Calculated properties

With DFT-r2SCAN, we obtain for NbNi6Al (Fm-3m) an average volume per atom of 11.5 Å3/atom.